DFT results

In₂Ga₂P₂AsSb (#5) ((1+1) SL) was studied in DFT-r2SCAN, where its formation energy equals -0.34 eV/atom.
Within r2SCAN+D3(BJ), HfS₂ (#194) is found to have a formation energy of -1.65 eV/atom.
Within DFT-PBEsol, TaNbGaC (Pc) (2 + 2 superlattice) is found to have a formation energy of -0.60 eV/atom.
Within RPA@r2SCAN, MoWB₄ (#160) ((1+1) SL) is found to have a formation energy of -0.38 eV/atom.
AgAsS (#62) was studied in PET-OMAD-S (machine-learned potential), where its formation energy equals -0.05 eV/atom.
Within DFT-HSE06, Fe₄Ti₂SiGe (#123) ((3+3) SL) is found to have a formation energy of -0.20 eV/atom.
Within SCAN+rVV10, NbN (#189) (remark: doubtful: it includes the strain energy of another functional's geometry) is found to have a formation energy of -1.41 eV/atom. In experiments on NbN (hexagonal), the formation enthalpy is -1.21 eV/atom (298 K).
Within DFT-r2SCAN, Sr₂La₂LiCuS₂Te₄ (#38) ((1+1) SL) is found to have a formation energy of -1.75 eV/atom.
CsAuCl₄ (#15) was studied in PET-OMAD-S+D3(BJ) (machine-learned potential), where its formation energy equals -1.06 eV/atom.
Nb2NiPt (Pmm2) (1 + 1 superlattice) was studied in vdW-DF-cx (remark: doubtful: it includes the strain energy of another functional's geometry), where its formation energy equals -0.39 eV/atom.
Fe₃Ru (#194) was studied in DFT-r2SCAN (remark: doubtful: a missing or small moment may come from starting with too little spin, or none), where its formation energy equals 0.51 eV/atom.
Within DFT-HSE06, Rb₄CuAgP₂ (#12) ((1+1) SL) is found to have a formation energy of -0.33 eV/atom.
Within DFT-r2SCAN, MgCu₂SnS₄ (#111) is found to have a formation energy of -0.74 eV/atom.
Within MACE-MPA-0 (machine-learned potential), K6OSeS (P3m1) (1 + 1 superlattice) is found to have a formation energy of -1.05 eV/atom.
MoPdCoNiGe₂ (#99) ((1+1) SL) was studied in DFT-r2SCAN, where its formation energy equals -0.15 eV/atom.
CuInSeS (#81) ((2+2) SL) was studied in SevenNet-0 (machine-learned potential), where its formation energy equals -0.47 eV/atom.
Within DFT-r2SCAN, Sn₃Te (#123) is found to have a formation energy of -0.03 eV/atom.
Within BEEF-vdW, Co₂ZrSiGe (#65) ((1+1) SL) (remark: doubtful: it includes the strain energy of another functional's geometry) is found to have a formation energy of -0.59 eV/atom.
Li₂Se₂AsPS₂ (#6) ((2+2) SL) was studied in DFT-r2SCAN, where its formation energy equals -0.68 eV/atom.
Nb₅Ru (#12) was studied in DFT-PBEsol, where its formation energy equals -0.17 eV/atom.
Fe₄MnCoPt₄Ni₂ (#99) ((1+1) SL) was studied in DFT-r2SCAN, where its formation energy equals -0.24 eV/atom.
Within DFT-r2SCAN, ZrIr₂Si (#63) is found to have a formation energy of -1.02 eV/atom.
BaSrAu₂Si₂ (#187) ((3+3) SL) was studied in SevenNet-l3i5 (machine-learned potential), where its formation energy equals -0.62 eV/atom.
Within PET-OMat-S (machine-learned potential), LiNaTaNbSe₆ (#8) ((1+1) SL) is found to have a formation energy of -0.70 eV/atom.
Within SOGGA, Ge2AsP (Amm2) (1 + 1 superlattice) is found to have a formation energy of 0.00 eV/atom.
InAu2Bi (Amm2) was studied in DFT-HSE06 (remark: doubtful: it includes the strain energy of another functional's geometry), where its formation energy equals -0.10 eV/atom.
L12 Ni3Ge (Pm-3m) was studied in SCAN+rVV10 (remark: doubtful: it includes the strain energy of another functional's geometry), where its formation energy equals -0.31 eV/atom. Experimentally, it has a formation enthalpy of -117 kJ/mol.
HfZrCuAgSn₄ (#6) ((2+2) SL) was studied in DFT-r2SCAN, where its formation energy equals -0.23 eV/atom.
Within SCAN, AgAl (#11) (remark: doubtful: it includes the strain energy of another functional's geometry) is found to have a formation energy of -0.12 eV/atom.
Within DFT-HSE06, WV₄Al (#216) is found to have a formation energy of 0.00 eV/atom.
Fe₃AlSiGe (#51) ((2+2) SL) was studied in DFT-HSE06 (remark: doubtful: it includes the strain energy of another functional's geometry), where its formation energy equals 0.22 eV/atom.
Co₄CuAg (#123) ((1+1) SL) was studied in DFT-PBEsol, where its formation energy equals 0.21 eV/atom.